When ZnPtCrO3 (space group P3m1) is calculated with r²SCAN+U, the density is 8.74 g/cc, the energy relative to the most stable decomposition products is 79 meV/atom and the DOS at the Fermi level is 0.08 per eV per atom.

When FeNi7 (space group Fm-3m) is calculated with DFT (r2SCAN), the cell volume per atom is 10.7 Å^3/atom.

When Ca2GaSnN3 (space group #11) is calculated with DFT (r2SCAN), the calculated energy band gap is 1.70 eV.

When Au2O3Se3S (space group P1) is calculated with r²SCAN+rVV10, the cell volume per atom is 19.5 Å^3/atom.

When ordered Sn0.375Ge0.625 (space group #31) is calculated with DFT (r2SCAN), the E_f is 0.05 eV per atom.

We ran DFT (r2SCAN) on BaGa2MoS6 (space group #15) and found that its density is 4.02 g/cc, its energy relative to the most stable decomposition products is 224 meV/atom and its cohesion energy is 4.16 eV per atom.

We ran DFT (r2SCAN) on GeSe2S (space group Cc) and found that its cell volume per atom is 27.3 Å^3/atom.

When Al5N4 (space group #156) is calculated with PET-MAD, harmonic, on a structure that the potential relaxed and DFT didn't, the lowest zone-center optical phonon frequency (MLIP, imaginary shown as negative) is 16 cm⁻¹, the highest Γ-point phonon frequency without LO-TO splitting (machine-learning potential) is 850 cm⁻¹, the phonon ω_min over cell-doubling q (ML potential, < 0 if imaginary) is -60 cm⁻¹, the most negative phonon frequency (MLIP, 0 if no imaginary modes) is -60 cm⁻¹ and the highest phonon frequency from a machine-learned interatomic potential is 855 cm⁻¹.